Simulation summary

compound & case & method & remark & result \\
\hline
H-terminated Si(100)-(2×1) (one H per dimer atom) & band of the scissor of BH2 bonded to B (one mode per cell) at the reacting site after the step Si-H* + B2H6 → Si-B2H5* + H2, in-plane cell area of 1.2 nm² & DFT-PBEsol & the product may have lower forms & harmonic wavenumber 1111 cm-1 \\
the aqueous cleavage of the Zr-N bond of ZrF3-NH2 (a cluster model of the oxidised surface of a nitride of Zr) by H2O2 (keeping its O-O bond) & 3 further explicit waters, etchant at 1 mol/L, a path on which the metal first binds the new group & LC-ωPBE-D3(BJ)/SMD//B3LYP-D4 & this method missed its lab check; the change with temperature is unreliable; the metal has fewer neighbors than in many solids, so may react far more easily than its film; the metal may hold too few waters; ωB97M-V's barriers on metals are below measured ones & log10 of the Eyring rate per bond in s⁻¹ (80 °C, 1 mol/L of etchant) 4.6 \\